DFT results

r2SCAN run on substitutional S on the Si sublattice at the (211) twin boundary in C11b WSi2, one solute atom per 0.85 nm² (remark: not checked against measurements) finished: ΔW_sep per solute atom (Rice-Wang), as-cleaved solute site, negative for embrittlement = -1.82 eV, segregation-induced change in ideal work of fracture per unit area, solute staying at its as-cleaved site = -0.34 J/m2, surface binding energy of the solute with respect to a substitutional site in bulk WSi2, solute left in place on cleavage, negative for binding = -3.22 eV
r2SCAN run on interstitial F at the RuAl(110)/N-terminated TiN(111) interface, one solute atom per 1.64 nm², matched at 13:21 surface cells, rotated by 11.3°, TiN strained by 1.7% and -1.2% (remark: this method missed its lab check; an idealized interface, with no sites tried inside the TiN; a lower, rearranged form isn't counted; the host has moments that may be an artifact) finished: ΔW_sep per solute atom (Rice-Wang), solute on the TiN fracture surface, negative for embrittlement = -3.11 eV, solute effect on work of separation, ΔW_sep per unit area, solute on the TiN cleavage surface = -0.30 J/m2
RPBE run on N at the Ir Σ3 (111)[1-10] symmetric tilt GB (fcc), one solute atom per 0.77 nm² (remark: only its sign in r2SCAN was checked against measurements) finished: ΔW_sep per solute atom (Rice-Wang), as-cleaved solute site, negative for embrittlement = -2.86 eV
RPBE run on Si-site Al at the coincidence heterointerface of CoSi2(111) (Si termination) with TaN(0001) (WC prototype, Ta termination), one solute atom per 0.86 nm², matched at 7:12 surface cells, rotated by 10.9°, TaN strained by -2.2% and -2.2% (remark: the same calculation in r2SCAN missed its lab check; an idealized interface, with no sites tried inside the TaN; the conductor would break within itself first) finished: ΔW_sep per solute atom (Rice-Wang), solute on the CoSi2 fracture surface, negative for embrittlement = 0.29 eV
PBEsol run on interstitial F at the Σ11 (113)[1-10] symmetric tilt grain boundary in L12 Al3Sc, one solute atom per 1.11 nm² (remark: not checked against measurements) finished: ΔW_sep per solute atom (Rice-Wang), as-cleaved solute site, negative for embrittlement = -1.63 eV
PBEsol run on substitutional W on Al sites at the (112)[1-10] symmetric tilt grain boundary of θ-phase CuAl2, one solute atom per 0.83 nm² (remark: not checked against measurements; the fracture surfaces are metastable) finished: Rice-Wang change in work of separation per solute atom, solute at its most stable site on either fracture surface (negative if embrittling) = 0.18 eV
PBEsol run on Cu at the coincidence interface of Rh(111) with Ti-terminated TiN(111), one solute atom per 1.00 nm², matched at 16:13 surface cells, rotated by 13.9°, TiN strained by -0.4% and -0.4% (remark: the same calculation in r2SCAN missed its lab check; an idealized interface, with no sites tried inside the TiN; the conductor would break within itself first) finished: Rice-Wang ΔW_sep per solute, solute retained on the cleaved Rh surface (< 0 embrittling) = -0.26 eV
r2SCAN+rVV10 run on P substituting for Cu at the coincidence interface of Al-terminated θ-CuAl2(001) with two sheets of graphene, one solute atom per 1.08 nm², matched at 3:20 surface cells, rotated by 15°, graphene strained by 3.5% and -0.4% (remark: the same calculation in r2SCAN missed its lab check; an idealized interface, with no sites tried inside the graphene) finished: ΔW_sep per solute atom (Rice-Wang), solute on the CuAl2 fracture surface, negative for embrittlement = -0.38 eV, solute effect on work of separation, ΔW_sep per unit area, solute on the CuAl2 cleavage surface = -0.06 J/m2
r2SCAN run on Cl at the coincidence interface of Mo(110) with bcc Ta(110), one solute atom per 0.63 nm², matched at 9:8 surface cells, rotated by 19.5°, Ta strained by 1.1% and 1.1% (remark: this method missed its lab check; an idealized interface, with no sites tried inside the Ta; an atom of the conductor has entered the other material) finished: Rice-Wang ΔW_sep per solute, solute retained on the cleaved Mo surface (< 0 embrittling) = -5.53 eV, ΔW_sep (solute on the Mo fracture surface) = -1.40 J/m2
RPBE run on interstitial C at the Σ5 (310)[001] symmetric tilt grain boundary in CsCl-type RhAl, one solute atom per 0.84 nm² (remark: not checked against measurements) finished: ΔW_sep per solute atom (Rice-Wang), as-cleaved solute site, negative for embrittlement = 0.15 eV
RPBE run on S on the Ti site at the (113) twin boundary in C54 TiSi2, one solute atom per 0.72 nm², with a the shortest axis and c the longest (remark: not checked against measurements; the fracture surfaces are metastable) finished: Rice-Wang change in work of separation per solute atom, solute at its most stable site on either fracture surface (negative if embrittling) = -2.61 eV
PBEsol run on Mg solute at the Σ5(310)[001] STGB in bcc Mo, one solute atom per 0.78 nm² (remark: only its sign in r2SCAN was checked against measurements) finished: Rice-Wang change in work of separation per solute atom, solute at its most stable site on either fracture surface (negative if embrittling) = -2.00 eV